Calculated properties

r2SCAN+U gives wolframite-type FeVO4 [P2/c] a min. optical phonon freq. of 118 cm⁻¹. r2SCAN+U predicts that tetragonal MgV2O4 [I4_1/a, #88] has a min. optical phonon freq. of 182 cm⁻¹. r2SCAN+U gives Ba2NiWO6 [Fm-3m] a min. optical phonon freq. of 124 cm⁻¹. r2SCAN gives CuMoO4 [Cm] a min. optical phonon freq. of 104 cm⁻¹. r2SCAN+U predicts that triclinic MgFeP2O7 [P-1, #2] has a min. optical phonon freq. of 78 cm⁻¹. PBEsol+U gives tetragonal K5MnZrNbO5F6 [P-42_1m, #113] a min. optical phonon freq. of 35 cm⁻¹. r2SCAN+U gives orthorhombic iron(III) niobate (FeNbO4) [Pmmn, #59] a min. optical phonon freq. of 23 cm⁻¹. r2SCAN predicts that cubic Sr4Ga10Ge13 [I-43m, #217] has a min. optical phonon freq. of 45 cm⁻¹, a highest Γ-point phonon frequency without LO–TO splitting of 255 cm⁻¹ and a ν(Sr) for oscillation in unison with its own images of 67 cm⁻¹. r2SCAN+U predicts that tetragonal CuBe4O5 [P-4m2, #115] has a min. optical phonon freq. of 84 cm⁻¹. r2SCAN gives WO3 [R3c] a min. optical phonon freq. of 56 cm⁻¹ and a spectral width with ε′ < 0 between 770 and 1250 cm⁻¹ of 189 cm⁻¹. r2SCAN+U predicts that monoclinic copper(II) orthovanadate (Cu3V2O8) [P2_1/c, #14] has a min. optical phonon freq. of 95 cm⁻¹. r2SCAN+U gives CaMoO3 [Pnma] a min. optical phonon freq. of 101 cm⁻¹. r2SCAN predicts that Gd2W3O12 [Ia-3d] has a min. optical phonon freq. of 17 cm⁻¹.